DFT results

## V_N–H pair near the Al2O3/GaN(0001) heterointerface, 6.2 Å inside GaN from interface 2, Al2O3/GaN on the (000-1) N face
r²SCAN results
remark: one site in one model; a metastable level in HSE06; the same calculation in HSE06 missed its lab check
transition level above valence band of GaN (+1/0): 1.40 eV

## N vacancy decorated with 2 H atoms in the interfacial region of Si3N4 on the polar faces of GaN, 5.1 Å deep in a-Si3N4 on Ga-face GaN (0001), interface 1
TASK results
remark: one site in one model; the passivant doesn't stay bonded at the defect; includes a wider rearrangement of the stack; the same calculation in HSE06 missed its lab check
transition level above valence band of GaN (+3/+2): 1.04 eV
transition level above valence band of GaN (+2/+1): 1.59 eV